rev-vdW-DF2 gives the reaction AlI* → Al* + I* on Al/Cu-terminated η2-CuAl(001) (axes b < c < a) a Al-I distance in the transition state (breaking bond) of 3.21 Å, a magnitude of the transition state's imaginary frequency (rigid slab) of 32 cm-1, a net Bader charge on the adsorbate in the transition state of -0.34 e and a zero-point correction to the forward barrier of -0.01 eV.